Compound  System  Method  Remark  Quadrupole coupling C_Q of ¹⁷O [MHz]
non-crystalline InGaZnO₄  O atom (bonded to 2 Ga and 1 Zn; 3.72 Å from the defect) at an O vacancy holding one H (charge +1; as H on metal; the missing O was bonded to 2 Ga and 1 Zn; nearest metals Ga at 1.8 Å, Zn at 1.8 Å, Ga at 2.9 Å, Zn at 3.8 Å and Ga at 3.9 Å)  HSE06 on r2SCAN geometries  such values missed their lab check; a learned potential made the glass  4.93